Simulation summary

Within PET-OMAD-S (machine-learned potential), Heusler TiPd2Al (space group Fm-3m) is found to have a speed of sound (longitudinal, polycrystalline) of 5.098 km s⁻¹, a polycrystalline transverse sound velocity of 2.200 km s⁻¹ and a Debye temperature (elastic) of 301.8 K.

Within PET-MAD-S 1.6 (machine-learned potential), rock-salt hafnium carbide (space group Fm-3m) is found to have a speed of sound (longitudinal, polycrystalline) of 5.998 km s⁻¹, a polycrystalline transverse sound velocity of 3.735 km s⁻¹ and a Debye temperature (elastic) of 528.0 K. Experimentally, it has a Debye temperature of 461 K (NaCl type, 298 K, diffraction, X-ray Debye-Waller factors).